Ni2TaAl3 [Cmmm] by PET-OMat-S (machine-learned potential) => lowest Γ-point phonon frequency excluding acoustic modes (imaginary reported as negative) 94.04 cm^-1